Compound & Symmetry & System & Theory & Remark & E$_f$ [eV atom⁻¹] & measured \\
\hline
ordered InP$_{0.5}$Sb$_{0.25}$As$_{0.25}$ & P$\bar{4}$m2, no. 115 & periodic 1/1 multilayer & DFT (PBEsol) & - & -0.1 & - \\
C1b CoMnSb & - & - & optB86b-vdW & doubtful: it includes the strain energy of another functional's geometry & -0.1 & - \\
ordered SnTe$_{0.25}$Se$_{0.25}$S$_{1.5}$ & C2, no. 5 & periodic 2/2 multilayer & DFT (PBEsol) & - & -0.3 & - \\
ordered Ba$_{0.5}$Sr$_{0.5}$Zr$_{0.5}$Ti$_{0.5}$O$_3$ & Pmm2, no. 25 & periodic 2/2 multilayer & DFT (PBEsol) & - & -3.3 & - \\
PdNiPt$_2$Ge$_4$ & Pm, no. 6 & periodic 1/1 multilayer & r2SCAN meta-GGA & doubtful: it includes the strain energy of another functional's geometry & -0.4 & - \\
Tl$_2$PbGeTe$_2$ & - & two-dimensional structure & PET-MAD-S 1.6 (machine-learned potential) & doubtful: it includes the strain energy of another functional's geometry & 0.0 & - \\
Co2Ni2Si3Ge & Pm & 1 + 1 superlattice & DFT (PBE) & - & -0.5 & - \\
RuZrSn$_2$O$_6$ & R3m, no. 160 & - & r2SCAN meta-GGA & doubtful: it includes the strain energy of another functional's geometry & -1.9 & - \\
ordered Sn$_{0.5}$Ge$_{0.5}$S$_{0.75}$SeTe$_{0.25}$ & P3m1, no. 156 & periodic 4/4 multilayer & rev-vdW-DF2 & - & -0.2 & - \\
ordered SnTe$_{0.5}$S$_{0.5}$Se & P2/m, no. 10 & periodic 2/2 multilayer & PBE+D3(BJ) & - & -0.3 & - \\
Mg2AuAgZn2 & P-6m2 & - & PW91 & doubtful: it includes the strain energy of another functional's geometry & -0.3 & - \\
NbZrCaBaO$_6$ & Amm2, no. 38 & periodic 2/2 multilayer & MACE-MPA-0 (machine-learned potential) & - & -3.1 & - \\
CoRhRuTa & Pmmm, no. 47 & - & DFT (PBE) & - & -0.3 & - \\
Sn6SiGe & P-4m2 & 3 + 3 superlattice & PET-MAD-S 1.6 (machine-learned potential) & - & 0.1 & - \\
WN & P6$_3$/mmc, no. 194 & - & SCAN & doubtful: it includes the strain energy of another functional's geometry & -0.2 & WN (phase not stated): formation enthalpy -24 kJ/mol \\
Al$_2$Co$_4$WTi & P4/mmm, no. 123 & periodic 1/1 multilayer & DFT (PBE) & - & -0.3 & - \\
Zn$_3$Mg$_3$SSe$_5$ & Cm, no. 8 & periodic 2/2 multilayer & DFT (PBEsol) & - & -0.9 & - \\
InTlY$_2$O$_2$Se$_2$ & Pmm2, no. 25 & periodic 1/1 multilayer & DFT (PBE) & - & -1.6 & - \\
Cd$_2$Mn$_2$AsPI$_2$ & P3m1, no. 156 & periodic 2/2 multilayer & DFT-LDA & doubtful: it includes the strain energy of another functional's geometry & 0.1 & - \\
ordered In$_{0.75}$Ga$_{0.25}$Te$_{0.5}$S$_{0.5}$ & P3m1, no. 156 & - & DFT-LDA & doubtful: it includes the strain energy of another functional's geometry & -0.4 & - \\
ordered MoTe$_{0.5}$S$_{0.5}$Se & R3m, no. 160 & periodic 1/1 multilayer & optB88-vdW & - & -0.6 & - \\
RuCr$_2$NbCN & Pm, no. 6 & periodic 2/2 multilayer & r2SCAN meta-GGA & doubtful: it includes the strain energy of another functional's geometry & -0.1 & - \\
cubic AlSb & - & - & DFT-LDA & - & -0.2 & formation enthalpy -50.2 kJ/mol (cubic, 298 K) \\
Cu$_3$NiCo$_4$ & P2, no. 3 & - & r2SCAN meta-GGA & doubtful: it includes the strain energy of another functional's geometry & 0.1 & - \\